First-principles data

r2SCAN on HSE06 geometries predicts that the V_B defect in hexagonal boron nitride (at the measured lattice, charge -2, spin 1/2, about Cs symmetry, nucleus: B with 3 N at 1.44 to 1.46 Å, 3.8 Å from the atom with the most spin, mean of 2 alike) has a ¹¹B quadrupolar coupling constant CQ of 3.70 MHz and an atomic spin population (Voronoi partitioning) of 0.004 electrons.